First-principles data

* θ-Al₂O₃ (C2/m, No. 12), Sn interstitial (Snᵢ), in the lowest-energy configuration along its migration path: GGA-PBEsol (remark: a rival form or path lies close; not checked against measurements) relaxation volume (charge 0) 26.9 Å³